{"formula": "monoclinic hafnium oxide", "case": "Sn_{Hf}–Ba_{Hf} center, charge -2", "xc": "r²SCAN", "remark": "such values missed their lab check", "defect-induced change in the 1s binding energy of one oxygen atom 4.5 Å from the center of the defect (initial-state model, relative to the perfect crystal) [eV]": -0.83}